Within DFT (PBEsol), ordered Hf0.5Ti0.5Au [P4mm] (-2.25% biaxial strain in the (001) plane) is found to have a lowest optical phonon at the zone centre (negative if imaginary) of 104.7 cm⁻¹.
NiSi2Ta2 [Immm] was studied in HSE06 hybrid DFT, where its lowest optical phonon at the zone centre (negative if imaginary) equals 84.60 cm⁻¹.
Within HSE06 hybrid DFT, Ag3In2La [Cmmm] is found to have a volume of 22.9 Å³ per atom.
Within WC, La2PtSi2Zn [P-6m2] is found to have a density of states within about 0.2 eV of the Fermi level of 0.801 states/eV per atom.
1T-vanadium ditelluride was studied in r2SCAN+D3(BJ), where its lattice constant a equals 3.699 Å, its lattice constant c equals 6.484 Å, its density equals 6.618 g/cm³, its mean distance to the nearest neighbour equals 2.708 Å and its mean distance from Te to its 3 nearest neighbours equals 2.708 Å. Experimentally, it has a = 3.689, c = 6.405 Å (CdI2 type).
Within PBEsol+DMFT, HfN4ScTi2 [P2/m] is found to have a largest lasting moment of a d shell in the paramagnet of 0.105 μB, a largest instantaneous moment of a d shell of 1.427 μB and a mass enhancement of the quasiparticles of 1.162.
Within DFT (PBEsol), BaLaO6RuSr [R3] (-1.5% uniaxial strain along [11-20]) (remark: not the ground state; without LO-TO splitting) is found to have a top optical phonon of 720 cm⁻¹.
Within DFT (PBEsol), MgSr5 [P-6m2] is found to have a volume of 47.6 Å³ per atom.